First-principles data

P4/nmm PrOCl(001) on I4mm Pb2ZrTiO6(110) [perovskite (100)] was studied in r2SCAN+rVV10, where its ideal work of separation equals 0.623 J m-2, its d_min (film–substrate) equals 2.72 Å and its dipole potential step across the interface equals -0.510 eV.
the monoclinic indium tantalate (110)/brownmillerite dicalcium aluminate (010) interface, coincidence cell 2 was studied in r2SCAN+rVV10, where its ideal work of separation equals 1.89 J m-2, its d_min (film–substrate) equals 1.78 Å and its dipole potential step across the interface equals -0.0334 eV.
Within r2SCAN+rVV10, the orthorhombic IrGe(001)/hexagonal neodymium oxide (01-11) interface (remark: this method failed a lab check: work of separation) is found to have an ideal work of separation of 1.18 J m-2.
Within r2SCAN+rVV10, the zircon-type yttrium orthovanadate (110)/cubic scandium nitride (100) interface is found to have an ideal work of separation of 1.11 J m-2, a d_min (film–substrate) of 1.75 Å and a dipole potential step across the interface of 0.508 eV.
the cubic scandium trialuminide (111)/fcc copper(111) interface was studied in r2SCAN+rVV10, where its ideal work of separation equals 3.05 J m-2, its d_min (film–substrate) equals 2.39 Å and its contact potential difference Φ(ScAl3) − Φ(Cu) equals -0.560 eV.
Cu3Au(111) on Y2Si2O7(111) (thortveitite structure) was studied in r2SCAN+rVV10 (remark: this method failed a lab check: a work of adhesion's change between two substrates), where its ideal work of separation equals 0.840 J m-2, its W_adh (upper limit 2 × metal surface energy) equals 0.839 J m-2 and its contact angle equals 119 deg.
Within r2SCAN+rVV10, the trigonal silver subfluoride (01-11)/face-centered cubic gold(100) interface is found to have an ideal work of separation of 1.80 J m-2, a d_min (film–substrate) of 2.59 Å and a contact potential difference Φ(Ag2F) − Φ(Au) of -0.447 eV.
Within r2SCAN+rVV10, the cubic niobium nitride (100)/hexagonal chromium aluminum carbide (0001) interface is found to have an ideal work of separation of 3.48 J m-2, a d_min (film–substrate) of 2.09 Å and a contact potential difference Φ(NbN) − Φ(Cr2AlC) of -1.72 eV.
P-3m1 SnSe2(0001) on P-3m1 La2O3(0001) was studied in r2SCAN+rVV10, where its ideal work of separation equals 0.419 J m-2, its d_min (film–substrate) equals 3.38 Å and its dipole potential step across the interface equals -0.0296 eV.
Within r2SCAN+rVV10, the cubic bismuth orthosilicate (100)/monoclinic bismuth vanadate (010) interface is found to have an ideal work of separation of 0.697 J m-2, a d_min (film–substrate) of 1.93 Å and a dipole potential step across the interface of -0.616 eV.
the orthorhombic nickel germanide (001)/rhombohedral NaInS2(10-14) interface was studied in r2SCAN+rVV10 (remark: this method failed a lab check: work of separation), where its ideal work of separation equals 0.743 J m-2.
Within r2SCAN+rVV10, palladium(001) in contact with strontium hafnate (001) (remark: this method failed a lab check: a work of adhesion's change between two substrates) is found to have an ideal work of separation of 1.50 J m-2, a W_adh (upper limit 2 × metal surface energy) of 1.50 J m-2 and a contact angle of 106 deg.
Pmc21 InGaN2(100) [wurtzite (11-20)] on Fddd Ag2SeO4(001) was studied in r2SCAN+rVV10, where its ideal work of separation equals 1.27 J m-2, its d_min (film–substrate) equals 1.92 Å and its dipole potential step across the interface equals -0.247 eV.
Within r2SCAN+rVV10, rhodium(001) in contact with magnesium titanate (0001) (remark: this method failed a lab check: a work of adhesion's change between two substrates) is found to have an ideal work of separation of 1.09 J m-2, a W_adh (upper limit 2 × metal surface energy) of 1.09 J m-2 and a contact angle of 130 deg.
Within r2SCAN+rVV10, iridium(111) in contact with polar orthorhombic hafnia-structured hafnium oxide (100) (remark: this method failed a lab check: a work of adhesion's change between two substrates) is found to have an ideal work of separation of 1.61 J m-2, a W_adh (upper limit 2 × metal surface energy) of 1.61 J m-2 and a contact angle of 116 deg.
Within r2SCAN+rVV10, P63/mmc MnSb(10-10) on C2/m NbSb2(001) is found to have an ideal work of separation of 1.54 J m-2, a d_min (film–substrate) of 2.76 Å and a contact potential difference Φ(MnSb) − Φ(NbSb2) of 0.930 eV.